C14H16N14Zn (C2/m); r2SCAN with spin–orbit coupling; valence-band spin splitting 0.00 meV; valence-band spin-splitting constant 0.00 eV Å; conduction-band spin splitting Δc 0.00 meV; conduction-band spin-splitting coefficient α 0.00 eV Å
Sr5ZrTi4O15 (P4/mmm); r2SCAN with spin–orbit coupling; valence-band spin splitting 0.00 meV; valence-band spin-splitting constant 0.00 eV Å; conduction-band spin splitting Δc 0.00 meV; conduction-band spin-splitting coefficient α 0.00 eV Å
LiBiCdF6 (P-31c); r2SCAN with spin–orbit coupling; valence-band spin splitting 0.00 meV; valence-band spin-splitting constant 0.00 eV Å; conduction-band spin splitting Δc 0.00 meV; conduction-band spin-splitting coefficient α 0.00 eV Å
CaPb(BO3)2 (R-3); r2SCAN with spin–orbit coupling; valence-band spin splitting 0.00 meV; valence-band spin-splitting constant 0.00 eV Å; conduction-band spin splitting Δc 0.00 meV; conduction-band spin-splitting coefficient α 0.00 eV Å
C14H15N3O4 (P-1); r2SCAN with spin–orbit coupling; valence-band spin splitting 0.00 meV; valence-band spin-splitting constant 0.00 eV Å; conduction-band spin splitting Δc 0.00 meV; conduction-band spin-splitting coefficient α 0.00 eV Å
C7H3Cl2NO (P-1); r2SCAN with spin–orbit coupling; valence-band spin splitting 0.00 meV; valence-band spin-splitting constant 0.00 eV Å; conduction-band spin splitting Δc 0.00 meV; conduction-band spin-splitting coefficient α 0.00 eV Å
KH2Br (Pmmn); r2SCAN with spin–orbit coupling; valence-band spin splitting 0.00 meV; valence-band spin-splitting constant 0.00 eV Å; conduction-band spin splitting Δc 0.00 meV; conduction-band spin-splitting coefficient α 0.00 eV Å
CaYb(CN2)Br2 (Cm); r2SCAN with spin–orbit coupling; valence-band spin splitting 15 meV; valence-band spin-splitting constant 0.06 eV Å; conduction-band spin splitting Δc 0.00 meV
RbAs4O6I (P6/mmm); r2SCAN with spin–orbit coupling; valence-band spin splitting 0.00 meV; valence-band spin-splitting constant 0.00 eV Å; conduction-band spin splitting Δc 0.00 meV; conduction-band spin-splitting coefficient α 0.00 eV Å
CsNaSeCl6 (P312); r2SCAN with spin–orbit coupling; valence-band spin splitting 6 meV; conduction-band spin splitting Δc 160 meV
Ag2AlSbS4 (P1); r2SCAN with spin–orbit coupling; valence-band spin splitting 42 meV; conduction-band spin splitting Δc 84 meV
Ba2MgS2Br2 (I4/mmm); r2SCAN with spin–orbit coupling; valence-band spin splitting 0.00 meV; valence-band spin-splitting constant 0.00 eV Å; conduction-band spin splitting Δc 0.00 meV; conduction-band spin-splitting coefficient α 0.00 eV Å